First-principles data

Crystal	System	Theory	Remark	N 1s binding energy (referenced to the Fermi level, calibrated to one measured line) [eV]
uncovered (0001) face of ruthenium	N atom (bonded to H and 2 C, and to Ru of the surface) of intact adsorbed HNEtMe, adsorption density 0.99 nm⁻²	RPBE ΔSCF on r2SCAN+rVV10 geometries	its lab check passed, but had no case like this	399.74